DFT results

r²SCAN with spin–orbit coupling gives negative charge carriers (e⁻) in defect chalcopyrite mercury thiogallate a thermoelectric power (TEP) at 900 K with doping of 1e+18 per cubic centimetre of -449 uV/K, a thermoelectric power (TEP) at 900 K with doping of 1e+19 per cubic centimetre of -257 uV/K and a thermoelectric power (TEP) at 900 K with doping of 1e+20 per cubic centimetre of -104 uV/K.
r²SCAN with spin–orbit coupling predicts that Au2O3 (gold(III) oxide) [#43] (remark: The undoped crystal's own electrons and holes change the coefficient by 10 μV/K or more up to 10¹⁸ per cm³ at 900 K, and the second set's often at heavier doping and lower temperature too. Those values hang on the gap, and on giving electrons and holes the same relaxation time. r2SCAN usually makes a gap too narrow. HSE06 gives these bands a gap of 2.47 eV) has a thermopower S (undoped, T = 900 K) of -471 uV/K.
r²SCAN+rVV10 predicts that Cu2MgSiTe3S [#8] has a u_rms(S) along a at 298 K of 0.102 Å, a root mean square displacement (RMSD) of S along the crystallographic b axis at 298 K of 0.107 Å and an rms displacement of S along c at 298 K of 0.098 Å.
r2SCAN gives Li3Sr2TaN4 [#58] a u_rms(Ta) along a at 298 K of 0.059 Å, a root mean square displacement (RMSD) of Ta along the crystallographic b axis at 298 K of 0.061 Å, an rms displacement of Ta along c at 298 K of 0.061 Å, a u_rms(N) along a at 298 K of 0.082 Å, a root mean square displacement (RMSD) of N along the crystallographic b axis at 298 K of 0.092 Å and an rms displacement of N along c at 298 K of 0.092 Å.